First-principles data

[PBEsol] AgRb2Se4V(100) slab in Fddd, 5.9 Å slab: net spin moment = 0.12 μ_B/atom
[HSE06] Eu in P63/mmc, (0001) surface, 12.2 Å film: net spin moment = 7.83 μ_B/atom
[SOGGA] CuGe2O7Sr2(100) slab in P-421m, 12.4 Å slab (remark: doubtful: the run may have ended in a false, metastable or unconverged electronic or spin state): net spin moment = 0.05 μ_B/atom
[HSE06] CoFe5Mn2(100) slab in I4mm, 9.8 Å slab: net spin moment = 2.93 μ_B/atom
[r2SCAN+rVV10] Al3FeLa3Si2(10-10) slab in P-62m, 6.1 Å slab: net spin moment = 0.26 μ_B/atom
[BEEF-vdW] Al5Co4Ir(101) slab in P4/mmm, 11.2 Å slab: net spin moment = 0.20 μ_B/atom
[PBEsol] AsCoMg(110) slab in Pnma, 6.7 Å slab: net spin moment = 0.13 μ_B/atom
[BEEF-vdW] Ir3Co in R-3m: net spin moment = 0.42 μ_B/atom
[PBEsol] HoRh2B2C in I4/mmm, (100) surface, 3.7 Å film (remark: not the ground state): net spin moment = 0.64 μ_B/atom
[r²SCAN] RhCoNiAl3 in P3m1, (11-20) surface, 4.1 Å film: net spin moment = 0.22 μ_B/atom
[rVV10] ClFeO4W in P4/nmm, 2D form, 1 ML (remark: not the ground state): net spin moment = 0.71 μ_B/atom
[PBEsol] Br2Ca3EuP2 in Pm: net spin moment = 0.87 μ_B/atom
[r²SCAN] Pd2TiZn3(110) slab in P4mm, 9.0 Å slab: net spin moment = 0.15 μ_B/atom
[r2SCAN+rVV10] CoCu3Ni in Cm: net spin moment = 0.42 μ_B/atom
[LDA] Cs2MnBr6, (111) film, about 12 Å thick (on the ordered crystal's own axes): net spin moment = 0.33 μ_B/atom
[LDA+U] NiO5Ti2(001) slab in Cmcm, 9.8 Å slab: net spin moment = 0.25 μ_B/atom